First-principles data

compound	system	theory	remark	¹⁷O C_Q [MHz]	EFG asymmetry parameter η
non-crystalline InGaZnO4	O atom (bonded to 3 In and 1 Zn; 2.73 Å from the defect) at an O vacancy (charge 0; the missing O was bonded to 3 In; nearest metals In at 1.7 Å, In at 1.8 Å, In at 2.1 Å, Zn at 3.1 Å and In at 3.2 Å)	r2SCAN	such values missed their lab check; a learned potential made the glass	-2.05	0.43